Computed values

crystal & symmetry & method & ε1 at 633 nm & Im(ε) at 633 nm \\
\hline
1T-TiTe₂ & - & r2SCAN+rVV10 & 4.4 & 7.1 \\
SrRhPtGa₂ & I4̄m2, no. 119 & DFT (r2SCAN) & -3.5 & 22 \\
Mg₃Ir₃Cu₂B & P6̄2m, no. 189 & DFT (r2SCAN) & 1.2 & 16 \\
YCu₆Au₆ & Immm, no. 71 & DFT (r2SCAN) & -10 & 11 \\